Calculations on Sb on B's site in BN [F-43m] with HSE06 yield a PL band width W(300 K) for hole capture by the +1 state of 0.78 eV.